DFT results

LDA run on Cs2SbOF5 (I4mm) finished: mean electron mass = 0.74 electron masses
r2SCAN run on AlGa2NAs2 (Imm2), uniaxial strain ∥ [100]: +0.75% finished: longest distance from Al to its first shell of neighbours = 2.027 Å, mean transverse strain = -0.205 %
r2SCAN run on B2AsP (P3m1), 4/4 SL finished: volume = 12.7 Å³ per atom
WC run on Ta4SnC2As (P-6m2) finished: density of states within about 0.2 eV of the Fermi level = 0.400 states/eV per atom
PET-OMAD-S (machine-learned potential) run on Cs2SnCl4Br2 (C2/m) finished: lowest optical phonon at the zone centre (negative if imaginary) = 35.87 cm⁻¹
rev-vdW-DF2 run on Zn2SnGeO6 (R3) finished: hole mass (harmonic mean over directions) = 2.331 m_e
rVV10 run on Tl3SeCl (C2/m), at the lattice parameters of Tl3SCl finished: lowest optical phonon at the zone centre (negative if imaginary) = 16.63 cm⁻¹
CHGNet 0.3.0 (machine-learned potential) run on WGe2 (Fddd) finished: volume = 15.5 Å³ per atom